{"formula": "Fr6H2Br3F", "sg": "Cm", "xc": "PBEsol", "m_e* [m_e]": 0.40}
{"formula": "monoclinic Al2Ga2PSb3", "sg": "No. 8", "xc": "r2SCAN", "m_e* [m_e]": 0.13}
{"formula": "PbCdI4", "sg": "C2/m", "case": "sheet, 1 layer", "xc": "vdW-DF-cx", "remark": "doubtful", "m_e* [m_e]": 0.75}
{"formula": "CsRb3TeSSe4", "sg": "Cm", "xc": "PBEsol", "m_e* [m_e]": 0.51}
{"formula": "orthorhombic Au3Ba6Sb2As", "sg": "No. 71", "xc": "optB88-vdW", "remark": "doubtful", "m_e* [m_e]": 0.14}
{"formula": "rhombohedral cesium beryllium phosphide (Cs4BeP2)", "sg": "No. 166", "xc": "PBEsol", "m_e* [m_e]": 0.33}
{"formula": "triclinic Cd4Rb4O2Se3S", "sg": "No. 1", "xc": "PBEsol", "m_e* [m_e]": 0.20}
{"formula": "Cu2HfSe3", "sg": "P21/m", "xc": "mBEEF", "m_e* [m_e]": 0.53}
{"formula": "monoclinic radium sulfide (RaS2)", "sg": "No. 15", "xc": "r2SCAN", "remark": "doubtful", "m_e* [m_e]": 0.45}
{"formula": "Nb2Sn3S6Se4", "sg": "Cm", "case": "sheet, 2 layers", "xc": "rVV10", "remark": "doubtful: the gap is so narrow that the bands may be inverted", "m_e* [m_e]": 0.35}
{"formula": "KIrS2", "sg": "P-3m1", "xc": "r²SCAN+SOC", "m_e* [m_e]": 0.48}
{"formula": "orthorhombic rubidium sodium arsenide (RbNa2As)", "sg": "No. 59", "xc": "HLE16", "m_e* [m_e]": 0.21}
{"formula": "monoclinic mercury gallium selenide (HgGa2Se2)", "sg": "No. 12", "xc": "LDA", "m_e* [m_e]": 0.11}
{"formula": "monoclinic GaAl2InP3Sb", "sg": "No. 6", "xc": "r2SCAN", "m_e* [m_e]": 0.17}
{"formula": "monoclinic Zn2Ca3BaN2Sb2", "sg": "No. 6", "xc": "r2SCAN", "m_e* [m_e]": 0.82}
{"formula": "rhombohedral barium lutetium oxide (Ba3Lu4O9)", "sg": "No. 155", "xc": "r2SCAN", "m_e* [m_e]": 0.58}
{"formula": "tetragonal Bi6O8ICl", "sg": "No. 139", "xc": "MS1", "m_e* [m_e]": 0.28}
{"formula": "monoclinic cobaltic chloride (CoCl3)", "sg": "No. 12", "xc": "r²SCAN+rVV10", "m_e* [m_e]": 2.05}
{"formula": "monoclinic strontium acetylide (SrC2)", "sg": "No. 12", "xc": "PBEsol", "m_e* [m_e]": 0.53}
{"formula": "orthorhombic SnHfCd2Cu4S8", "sg": "No. 38", "xc": "r2SCAN", "m_e* [m_e]": 0.19}
{"formula": "rhombohedral GaInSTe", "sg": "No. 160", "case": "nanosheet, 1 layer", "xc": "optB88-vdW", "m_e* [m_e]": 0.18}
{"formula": "orthorhombic barium hafnium zirconium fluoride (Ba2HfZrF12)", "sg": "No. 21", "xc": "r2SCAN", "remark": "doubtful: two programs disagree under PBEsol", "m_e* [m_e]": 8.31}
{"formula": "cubic BiRb6AsS8", "sg": "No. 215", "xc": "r2SCAN", "m_e* [m_e]": 0.91}
{"formula": "monoclinic SnGeSTe", "sg": "No. 6", "case": "nanosheet, 1 layer", "xc": "rVV10", "m_e* [m_e]": 0.17}
{"formula": "monoclinic indium aluminum phosphide (InAl2P3)", "sg": "No. 9", "xc": "TASK", "remark": "doubtful", "m_e* [m_e]": 0.34}
{"formula": "rhombohedral PbAt2", "sg": "No. 166", "case": "nanosheet, 1 layer", "xc": "LAK", "m_e* [m_e]": 0.19}
{"formula": "monoclinic Zn4HgS2Te3", "sg": "No. 8", "xc": "LDA", "m_e* [m_e]": 0.06}
{"formula": "rhombohedral BiSbSe2Te", "sg": "No. 160", "case": "nanosheet, 1 layer", "xc": "r²SCAN+D3(BJ)", "m_e* [m_e]": 0.11}
{"formula": "AsSeCl", "sg": "P3m1", "xc": "LDA", "m_e* [m_e]": 0.26}
{"formula": "orthorhombic HgMg3Te2Se2", "sg": "No. 35", "xc": "r2SCAN", "m_e* [m_e]": 0.16}
{"formula": "monoclinic chlorothiodithiazyl chloride (N2S3Cl2)", "sg": "No. 4", "case": "nanosheet, 3 layers", "xc": "rVV10", "m_e* [m_e]": 1.09}
{"formula": "monoclinic HgSb2Se2Cl2", "sg": "No. 12", "xc": "HSE06", "m_e* [m_e]": 0.24}